Computed values

formula & space group & system & method & remark & result \\
\hline
LaYIr$_{2}$B$_{2}$N$_{2}$ & No. 99 & - & PET-OMat-S (machine-learned potential) & - & elastic constant C$_{44}$ 85.80 GPa; isotropic Poisson ratio (VRH) 0.304; polycrystalline longitudinal sound velocity 5.611 km s⁻¹; v$_{t}$ (polycrystal) 2.976 km s⁻¹; Debye characteristic temperature from elastic data 413.3 K \\
Ga$_{6}$PAs$_{3}$Sb$_{2}$ & No. 115 & - & r2SCAN meta-GGA & without LO-TO splitting & highest phonon wavenumber at q = 0 (without LO–TO splitting) 340 1/cm \\
NaSr$_{2}$InI$_{2}$Br$_{4}$ & No. 1 & at 0.5 GPa & DFT (PBEsol) & - & theoretical minimum direct band gap 3.188 eV \\
CaCu$_{4}$P$_{2}$ & No. 166 & - & DFT (PBEsol) & - & electronic density of states near the Fermi level (within about 0.2 eV) 0.213 states/eV per atom; polycrystalline shear modulus in the Voigt-Reuss-Hill approximation 35.88 GPa; Young's modulus E in the Hill approximation 96.63 GPa; elastic constant C$_{11}$ 203.8 GPa; elastic constant C$_{12}$ 96.98 GPa; elastic constant C$_{13}$ 54.56 GPa \\
Na2CsNbO4 & I-42m & -3% biaxial strain in the (001) plane & DFT (PBEsol) & - & theoretical bandgap energy 3.89 eV \\
NaLi$_{2}$MoF$_{6}$ & No. 148 & - & TASK & - & maximum atom-resolved spin moment 2.713 μB \\
B$_{3}$As$_{2}$N & No. 36 & - & GFN1-xTB (tight binding) & - & incompressibility 206 GPa \\
Li2CdSiSe2STe & Cm & +2.4% biaxial strain in the (001) plane, other dimensions held & r2SCAN meta-GGA & - & static relative permittivity 9.0 \\
BaGa6 & P4/mmm & - & DFT (PBEsol) & - & ΔH$_{f}$ -0.28 eV/atom \\
Ta$_{4}$Nb$_{4}$CoRu & No. 65 & - & r2SCAN meta-GGA & - & ΔH$_{f}$ -0.15 eV/atom \\
Ca$_{2}$Sc$_{2}$O$_{5}$ & No. 123 & - & HSE06 hybrid DFT & without LO-TO splitting & highest phonon wavenumber at q = 0 (without LO–TO splitting) 797 1/cm \\
YScIn$_{2}$N$_{4}$ & No. 8 & - & DFT (PBEsol) & - & hole effective mass (harmonic mean over directions) 0.563 m0; polycrystalline shear modulus in the Voigt-Reuss-Hill approximation 104.6 GPa; Young's modulus E in the Hill approximation 262.9 GPa; isotropic Poisson ratio (VRH) 0.257; polycrystalline longitudinal sound velocity 6.821 km s⁻¹ \\